Calculated properties

[r2SCAN+rVV10] tetragonal Ba2TeF2 in No. 139: average volume per atom = 26.4 Å³ per atom
[r2SCAN+rVV10] monoclinic Sr2ZnBiN in No. 11: average volume per atom = 25.4 Å³ per atom